Simulation summary

PBE+D3(BJ) run on NbSSe in P3m1, no. 156, V(S)× (site 1 of 4), supercell size: 36 atoms (remark: doubtful) finished: density of states N(E) averaged over approximately EF ± 0.4 eV = 0.676 states/eV per atom
revTPSS run on YTaSi2 in Pmc21 finished: density of states N(E) averaged over approximately EF ± 0.4 eV = 0.332 states/eV per atom